DFT results

Crystal  System  Theory  Remark  Shortest Ti-Ti distance from the solute [Å]  Nearest Si neighbour distance from the Ti solute [Å]  Nearest W neighbour distance from the Ti solute [Å]  Bader charge of solute Ti [e]  μ<sub>Hirshfeld</sub>(Ti solute) [Bohr magnetons]  Voronoi atomic volume of segregated Ti [Å³]
Ti substituting for W at the coincidence interface of tetragonal WSi2(110) with Ti-terminated TiN(111)  most stable site, one solute atom per 0.71 nm², matched at 4:9 surface cells, rotated by 0.2°, TiN strained by 1.2% and 0.4%  r2SCAN meta-GGA  an idealized interface, with no sites tried inside the TiN  2.53  2.57  3.24  1.04  0.22  14.6